r²SCAN predicts that a Se-for-Ti substitution (SeTi) in rutile (titania) (1 of 8 replaced) has an a-axis length of 4.654 Å, a cell length c of 2.990 Å, an average distance from the dopant site to its 6 nearest neighbors of 2.077 Å and a relative change in mean atomic volume of 3.740 %.
r²SCAN predicts that a P-for-N substitution (PN) in Li8 N2 Te1 (I4₁md) (1 of 8 replaced) has an a-axis length of 7.304 Å, a cell length c of 10.34 Å, an average distance from the dopant site to its 9 nearest neighbors of 2.411 Å and a relative change in mean atomic volume of 5.411 %.
r²SCAN gives Au1 Ba2 Cu1 (Amm2) an a-axis length of 4.655 Å, a b-axis length of 4.620 Å, a cell length c of 12.35 Å, a ρ_calc of 6.690 g cm⁻³, a mean NN distance of 3.036 Å and a minimum nearest-neighbour distance of 2.730 Å.
r²SCAN gives an Y-for-Sr substitution (YSr) in Br4 Ra1 Sr1 (R-3m) (1 of 4 replaced) an a-axis length of 5.402 Å, a cell length c of 26.19 Å, an average distance from the dopant site to its 8 nearest neighbors of 3.146 Å and a relative change in mean atomic volume of -1.820 %.
r²SCAN predicts that a Ga-for-Pt substitution (GaPt) in Ir2 Pt1 (I4/mmm) (1 of 9 replaced) has an a-axis length of 2.736 Å, a cell length c of 11.67 Å, an average distance from the dopant site to its 12 nearest neighbors of 2.740 Å and a relative change in mean atomic volume of -0.286 %.
r²SCAN predicts that a Sc-for-Ti substitution (Sc(Ti)) in Mo2 O6 Ti1 V1 (R3) (1 of 4 replaced) (remark: doubtful: the cells may differ in a second way, such as a distortion that only some of them made, so their differences needn't come from the stated change) has an a-axis length of 5.042 Å, a cell length c of 14.77 Å, an average distance from the dopant site to its 6 nearest neighbors of 2.113 Å and a relative change in mean atomic volume of 0.989 %.
r²SCAN predicts that a Cd-for-Ru substitution (CdRu) in Ru3 Sn7 (Im-3m) (1 of 12 replaced) has an a-axis length of 9.456 Å, an average distance from the dopant site to its 9 nearest neighbors of 2.980 Å and a relative change in mean atomic volume of 1.625 %.
r²SCAN gives Fe1 Nb14 W1 (P4/mmm) an a-axis length of 6.501 Å and a cell length c of 6.546 Å.
r²SCAN predicts that Au4 Cl11 K16 Te1 (I4/mmm) has an a-axis length of 12.90 Å and a cell length c of 12.94 Å.
PBEsol predicts that Hf substituting for Ti (site 2 of 2) in Ti2Ir2Co2ZnGa (P-4m2) (1 in 8) has an a-axis length of 4.230 Å, a cell length c of 5.917 Å, an average distance from the dopant site to its 8 nearest neighbors of 2.631 Å and a relative change in mean atomic volume of 1.280 %.
r²SCAN predicts that Cl substituting for Te in Ti5Te4 (I4/m) (1 in 12) has an a-axis length of 10.14 Å, a cell length c of 3.723 Å, an average distance from the dopant site to its 6 nearest neighbors of 2.656 Å and a relative change in mean atomic volume of -1.906 %.
HSE06 predicts that an O-for-F substitution (OF) (next to 1 Na and 2 Y) in ordered Na₀.₅Li₀.₅YF₄ (Cmcm) (1 of 16 replaced) has an a-axis length of 10.60 Å, a b-axis length of 8.297 Å, a cell length c of 7.043 Å, an average distance from the dopant site to its 3 nearest neighbors of 2.255 Å and a relative change in mean atomic volume of 1.015 %.
r²SCAN predicts that Cu1 Hf1 Sc1 (I4mm) has an a-axis length of 3.174 Å, a cell length c of 11.29 Å, a ρ_calc of 8.381 g cm⁻³, a mean NN distance of 2.806 Å and a minimum nearest-neighbour distance of 2.775 Å.
r²SCAN predicts that ordered In₀.₂Al₀.₈P₀.₈Sb₀.₂ (R3m) has an a-axis length of 4.028 Å and a cell length c of 49.43 Å.
r²SCAN predicts that a P-for-S substitution (PS) in Ag2 Ca1 S4 Sn1 (I-42m) (1 of 16 replaced) has an a-axis length of 6.160 Å, a cell length c of 10.78 Å, an average distance from the dopant site to its 4 nearest neighbors of 2.545 Å and a relative change in mean atomic volume of -0.243 %.
r²SCAN gives Ba2IrGaN (P4/mmm) an a-axis length of 5.869 Å and a cell length c of 3.748 Å.